Simulation summary

r²SCAN gives the (10$\bar{1}$1) facet of Cu$_{4}$Ti$_{7}$S$_{16}$ (#160) (outermost layer 2 S (out of 3 S), subsurface S) a WF of 5.35 eV.
r2SCAN+rVV10 with HSE06 band edges predicts that As on Se's site in CdAlAsSe (R3m) (remark: further charges may be stable) has an E(-/0) - E$_{VBM}$ of 0.70 eV and an E$_{CBM}$ - E(-/0) of 1.30 eV.
HSE06 gives the (110) surface of CaZnO2 (Pna21) (ending in Ca over O and Zn, from the bulk band edges) an ionization potential (IP) of 5.51 eV.
r2SCAN with HSE06 band edges gives the $\mathrm{O_{As}}$ defect in BeZnGe$_{2}$As$_{4}$ (#82) an E(-/0) - E$_{VBM}$ of 0.40 eV and an E$_{CBM}$ - E(-/0) of 0.90 eV.
r2SCAN+rVV10 gives Cd3TeS2 (Fdd2) an enthalpy of formation of -0.67 eV/atom.
DD-RSH-CAM predicts that W on Pa's site in RbPaS3 (Pm-3m) has an E(0/+) - E$_{VBM}$ of 0.79 eV, an E$_{CBM}$ - E(0/+) of 1.50 eV, an E(-/0) - E$_{VBM}$ of 0.81 eV, an E$_{CBM}$ - E(-/0) of 1.48 eV, an E(2-/-) - E$_{VBM}$ of 1.02 eV and an E$_{CBM}$ - E(2-/-) of 1.27 eV.
r2SCAN+rVV10 with HSE06 band edges gives O on Cl's site in Cd2AsCl2 (P21/c) (site 4e at 0.42 0.2 0.92, in the growth that favours it most) a ΔE$_{f}$(q = 0) with the Fermi energy at the VBM of 1.28 eV and a ΔE$_{f}$(q = -1) with the Fermi energy at the VBM of 1.31 eV.
r²SCAN gives the (100) surface of Ag3Sn2Ge3P6 (I-43m) (ending in half a plane of Ge over 2 Sn, from the bulk band edges) a conduction band minimum below the vacuum level of 4.27 eV.